Q: What does DFT-PBEsol give for ZnSiN2 (zinc silicon nitride) (space group P3m1) (remark: without LO-TO splitting)?
A: The highest zone-center phonon frequency is 1000 cm⁻¹.

Task: estimate the DFT-PBEsol result for Sc3InN4 (space group Cmmm) ((001) in-plane biaxial strain of +2.4%, no out-of-plane cell relaxation) (remark: without LO-TO splitting).
Answer: highest zone-center phonon frequency 582 cm⁻¹

Task: estimate the PET-MAD-S 1.6 (machine-learned potential) result for HgZnTe2 (space group R3m) (+1.2% biaxial strain in the (0001) plane) (remark: without LO-TO splitting).
Answer: highest zone-center phonon frequency 172 cm⁻¹

Q: What does DFT-PBE give for nickelskutterudite (NiAs3) (space group Im-3) (remark: without LO-TO splitting)?
A: The highest zone-center phonon frequency is 257 cm⁻¹.